Calculations on the reaction MoO2(acac)2* → MoO(acac)2* + O* on Mo(110) precovered with 9.1 NH per nm² (1.75 nm² cell, acac: acetylacetonate) with harmonic transition-state theory on optB88-vdW//rev-vdW-DF2 (remark: the same calculation in rev-vdW-DF2 missed its lab check on clean surfaces' barriers; the layer rearranges into a higher form than its reference, and a lower one may exist; the layer has a lower arrangement that the search missed; the barrier may be too high, as the path starts above the reactants' lowest state; may be too fast, as any rise to the separated fragments isn't counted) yield a 200 °C forward rate constant, log10(k/s⁻¹) of -11.4, a 300 °C forward rate constant, log10(k/s⁻¹) of -7.1 and a 400 °C forward rate constant, log10(k/s⁻¹) of -4.0.
Calculations on CH<sub>3</sub>CH<sub>2</sub>OH* → CH<sub>3</sub>CH<sub>2</sub>O* + H* on Ru(0001) already carrying 11.8 × 10¹⁴ F adatoms/cm² (surface cell area 1.02 nm²) with harmonic transition-state theory on r2SCAN+rVV10//rev-vdW-DF2 (remark: the same calculation in rev-vdW-DF2 missed its lab check on clean surfaces' barriers) yield a 200 °C forward rate constant, log10(k/s⁻¹) of -7.8, a 300 °C forward rate constant, log10(k/s⁻¹) of -4.1, a 400 °C forward rate constant, log10(k/s⁻¹) of -1.5, a lg(k<sub>rev</sub>/s⁻¹) at 300 °C, site-normalised, unit coverages of 3.8 and a log10(reaction probability per collision from the gas) at 300 °C, site blocking by the layer ignored of -7.6.
With harmonic transition-state theory on RPBE//rev-vdW-DF2, we obtain for H<sub>2</sub>O* + O* -> 2 OH* on Ir(111), O precoverage 9.7 per nm² (surface cell area 1.03 nm²) (remark: the layer rearranges into a higher form than its reference, and a lower one may exist; the search may have missed a lower arrangement of the layer) a log10(k<sub>f</sub>/s⁻¹) at 200 °C, per site at unit coverages of 11.3, a log10(k<sub>f</sub>/s⁻¹) at 300 °C, per site at unit coverages of 11.5, a log10(k<sub>f</sub>/s⁻¹) at 400 °C, per site at unit coverages of 11.6 and a lg(k<sub>rev</sub>/s⁻¹) at 300 °C, site-normalised, unit coverages of 9.8.
With harmonic transition-state theory on optB88-vdW//rev-vdW-DF2, we obtain for the reaction Al(CH3CH(CH2)CH3)2(CH3O)* → Al(CH3CH(CH2)CH3)(CH3O)* + CH3CH(CH2)CH3* on Al-terminated D023-ZrAl3(110) (remark: the same calculation in rev-vdW-DF2 missed its lab check on barriers; no saddle, as the path falls straight to the products) a 200 °C forward rate constant, log10(k/s⁻¹) of 13.0, a 300 °C forward rate constant, log10(k/s⁻¹) of 13.1, a 400 °C forward rate constant, log10(k/s⁻¹) of 13.1, a lg(k<sub>rev</sub>/s⁻¹) at 300 °C, site-normalised, unit coverages of 9.9 and a log₁₀ of the surface reaction probability per collision from the gas phase at 300 °C of 0.0.